Within DFT-r2SCAN, NbMoTi₂O₈ [C222] is found to have a net magnetic moment of 0.2 μB per atom.

Within DFT-PBEsol, YPdP [P6̄m2] is found to have a bulk modulus of 126 GPa.